Simulation summary

Formula & Space group & Theory & Result \\
\hline
calcium yttrium ruthenium oxide Ca2YRuO6 & Pc & DFT-r2SCAN & bulk modulus B 144 GPa \\
barium indium telluride BaIn2Te4 & P4/nbm & r2SCAN+rVV10 & B/G 1.71; longitudinal acoustic velocity 2.78 km/s; shear wave velocity 1.59 km/s; Debye velocity 1.77 km/s; Debye temperature θ_D 158 K; amorphous limit of the lattice thermal conductivity 0.30 W/mK \\
K2BaSiTe4 & I-42m & r2SCAN+rVV10 shifted to the HSE06 gap & n_o(589 nm) 2.62; index of refraction for c-polarized light (589 nm) 2.70 \\
Ca2AgZn4Si3 & P-4m2 & DFT-r2SCAN & N_3d(E_F) of Ca in states/(eV·Ca atom) 0.25; N_4d(E_F) of Ag in states/(eV·Ag atom) 0.045; N_3d(E_F) of Zn in states/(eV·Zn atom) 0.011; N_3p(E_F) of Si in states/(eV·Si atom) 0.30 \\
ytterbium magnesium hydride YbMgH4 & Cmc21 & DFT-r2SCAN & average QTAIM charge of Yb 1.52 e; average QTAIM charge of Mg 1.65 e; average QTAIM charge of H -0.79 e \\
Nb-Ni-Ir-Al compound NbNiIrAl & I-4m2 & DFT-r2SCAN & electronic DOS at the Fermi energy 0.13 per eV per atom \\
yttrium scandium oxide YSc4O & Cmcm & DFT-r2SCAN & volume 21.0 Å3/atom \\
PdAsSe3 & P21/m & DFT-HSE06 & theoretical electronic band gap 0.00 eV \\
BaAg2SiSe2S2 & C2 & r2SCAN+rVV10 & C46 -4.9 GPa \\
NaLiTeS3 & P21/m & DFT-r2SCAN & energy above hull (E_hull) 73 meV per atom; E_coh per atom 3.03 eV atom⁻¹; density ρ 3.13 g/cm3; formation energy with SOC -0.726 eV atom⁻¹ \\
scandium gallium telluride ScGaTe2 & R-3m & r2SCAN+rVV10 & occupied Te 5s band centre relative to E_F -12.03 eV; Te 5p PDOS per atom integrated over occupied states 4.5; occupied Te 5p band centre relative to E_F -3.55 eV \\
potassium silver fluoride K3AgF7 & Cm & DFT-r2SCAN & magnetization M 0.09 μB/atom \\
silver zinc fluoride Ag3ZnF6 & P21/c & r2SCAN shifted to the HSE06 gap & theoretical absorption onset relative to the band gap 0.01 eV; absorption threshold for vertical transitions at α = 10 μm⁻¹ 1.66 eV; direct contribution to the absorption coefficient at 589 nm 28 per μm; maximum theoretical PV efficiency for a 0.5-micrometer-thick absorber (direct absorption only) 29.2 % \\
Y-Mg-Pd compound YMg4Pd & Pmma & DFT-r2SCAN & color coordinate L* 86; color coordinate a* -1; CIELAB yellow-blue coordinate b* 4; CIELAB chroma 4 \\
Ca-Zn-Bi compound Ca2ZnBi2 & Cmc21 & r2SCAN+rVV10 & volume 29.1 Å3/atom \\
Ba-Y-Pt compound BaY2Pt9 & R-3m & DFT-r2SCAN & electric field gradient (EFG) V_zz at barium nuclei 14.1 ×10²¹ V/m²; η_Q(Ba) 0.00; absolute value of eQV_zz/h at the barium nucleus 80.6 MHz; highest nuclear quadrupole resonance frequency of barium 40.3 MHz; electric field gradient (EFG) V_zz at yttrium nuclei 1.83 ×10²¹ V/m²; η_Q(Y) 0.00 \\
Li2AgAsO4 & I-42m & DFT-r2SCAN & electron effective mass 0.41 m_0 \\
thallium cobalt indium fluoride TlCoInF6 & C2/m & r2SCAN+U & mean Bader basin volume V_Bader of Tl 34.1 Å3; mean Bader basin volume V_Bader of Co 9.1 Å3; mean Bader basin volume V_Bader of In 11.2 Å3; mean Bader basin volume V_Bader of F 15.4 Å3 \\
La6GeSe2S3 & C2/m & r2SCAN+rVV10 & formation energy per atom -2.18 eV atom⁻¹ \\
Hf2AsTe2 & R-3m & r2SCAN+rVV10 & C11 125 GPa; C12 31.4 GPa; C13 16.5 GPa; C33 50.6 GPa; C44 17.5 GPa; C14 -6.6 GPa \\
Ti-V-Ga compound Ti4VGa5 & P4/mmm & DFT-r2SCAN & plasma frequency 3.23 eV; rms electron group velocity at E_F 3.38 ×10⁵ m/s; electrical resistivity times electron MFP 17.3 ×10⁻¹⁶ Ω m²; ω_p,min 2.52 eV; ħω_p (max) 3.53 eV; resistivity × MFP along the best axis 14.6 ×10⁻¹⁶ Ω m² \\
barium magnesium gallium germanide Ba2Mg4GaGe3 & P-4m2 & DFT-r2SCAN & electric field gradient (EFG) V_zz at barium nuclei 3.99 ×10²¹ V/m²; η_Q(Ba) 0.50; absolute value of eQV_zz/h at the barium nucleus 22.8 MHz; highest nuclear quadrupole resonance frequency of barium 11.9 MHz; electric field gradient (EFG) V_zz at gallium nuclei -12.7 ×10²¹ V/m²; η_Q(Ga) 0.00 \\
MnSc3O7 & P21 & DFT-HSE06 & theoretical electronic band gap 1.74 eV \\
Pu3Br7Cl & P3m1 & r2SCAN+rVV10 & electric field gradient (EFG) V_zz at chlorine nuclei -2.00 ×10²¹ V/m²; η_Q(Cl) 0.10; absolute value of eQV_zz/h at the chlorine nucleus 3.96 MHz; highest nuclear quadrupole resonance frequency of chlorine 1.98 MHz \\